Calculated properties

formula  space group  method  atomic volume [Å³/atom]
RuCo3Si4  R3  PBEsol  11.2